rock-salt CaO (Fm-3m), Si substituting for O, 1 in 16 by r2SCAN+D3(BJ)-ATM → net spin moment of the cell 2 μB, largest spin moment on one atom 0.890 μB
K2AgCoH6 (P-3m1), neutral Co interstitial, 30-atom cell by DFT-PBEsol → net spin moment of the cell 1 μB, largest spin moment on one atom 0.964 μB
alpha-NiMoO4 (C2/m), Pt substituting for Ni (site 2 of 2), 1 in 4 by vdW-DF-cx+U → net spin moment of the cell 6 μB, largest spin moment on one atom 1.806 μB
wurtzite-stannite Cu2CdSiSe4, C substitutional on Se (C(Se)) (site 2 of 3), 1 in 16 by DFT-PBEsol (remark: doubtful) → net spin moment of the cell 0.133 μB, largest spin moment on one atom 0.026 μB